Simulation summary

When neutral antisite nickel on the yttrium sublattice (NiY) in Y3IrNi2Al3 in P31m (27 atoms/cell) is calculated with DFT-r2SCAN, the density of electronic states g(E) within roughly 0.4 eV on either side of the Fermi level is 0.616 states/eV per atom.